Calculated properties

formula, space group, case, method, remark, formation energy E_f [eV]
GeSb2Se2Te2, R3m, "neutral Te vacancy (next to 6 Sb), 28-atom cell, from the pure elements", PBE+D2, doubtful: it includes the strain energy of another functional's geometry, 1.74
monoclinic WRe3B8, Cm, "neutral rhenium vacancy (VRe) (site 2 of 2), 24 atoms per supercell, pure elements as reference", SCAN, doubtful: it includes the strain energy of another functional's geometry, 5.61
monoclinic SnGe3Si2N8, Pm, "neutral nitrogen vacancy (VN) (site 4 of 8), 28 atoms per supercell, pure elements as reference", vdW-DF2, doubtful: it includes the strain energy of another functional's geometry, 3.18
ScGa2AlO6, R3, "neutral Ga-on-Al antisite, 40-atom cell, from the pure elements", DFT-PBE, -, 2.97
rhombohedral Zn2SnGeO6, R3, "neutral tin vacancy (VSn), 40 atoms per supercell, pure elements as reference", DFT-PBE, -, 8.71
Al6P5As, Pm, "neutral Al vacancy (site 2 of 6), 24-atom cell, from the pure elements", RPBE, doubtful: it includes the strain energy of another functional's geometry, 4.56
tetragonal CsRb4Ca2As3, I4/mmm, "neutral arsenic vacancy (VAs) (4-fold site), 30 atoms per supercell, pure elements as reference", DFT-PBE, -, 3.62
monoclinic YSc3InN5, Cm, "neutral lithium interstitial (Li_i), 30 atoms per supercell, pure elements as reference", PET-OMat-S (machine-learned potential), -, 1.94
trigonal HfSSe, P3m1, "neutral hafnium vacancy (VHf), 27 atoms per supercell, pure elements as reference", optB88-vdW, doubtful: it includes the strain energy of another functional's geometry, 7.50
trigonal NbWSe3Te, P3m1, "neutral tungsten vacancy (VW), 24 atoms per supercell, pure elements as reference", PET-MAD-S 1.6 (machine-learned potential), doubtful: it includes the strain energy of another functional's geometry, 3.94
trigonal CdZnSSe, P3m1, "neutral sulfur on the selenium site (SSe), +1% biaxial strain in the (0001) plane of the ordered structure, 36-atom supercell, referenced to the pure elements", PET-OMAD-S+D3(BJ) (machine-learned potential), -, -0.27
GaNbC2, P63mc, "neutral C vacancy (next to 3 Ga and 1 Nb), 32-atom cell, from the pure elements", PW91, doubtful: it includes the strain energy of another functional's geometry, 0.37
monoclinic GeSi3O8, P2/m, "neutral germanium vacancy (VGe), 72 atoms per supercell, pure elements as reference", BLYP, doubtful: it includes the strain energy of another functional's geometry, 9.43
KAgTe, P4/nmm, "neutral Ag vacancy, 24-atom cell, from the pure elements", revPBE, doubtful: it includes the strain energy of another functional's geometry, 0.35
tetragonal Cu2ZnPbS4, I-4, "neutral copper vacancy (VCu) (site 1 of 2), 32 atoms per supercell, pure elements as reference", DFT (LDA), doubtful: it includes the strain energy of another functional's geometry, 1.36
trigonal WMoS3Se, P3m1, "neutral tungsten vacancy (VW), 24 atoms per supercell, pure elements as reference", PBE+D3(BJ), -, 6.37